According to r2SCAN meta-GGA, GeV2O4 (No. 227) has a ΔH_f of -2.14 eV/atom.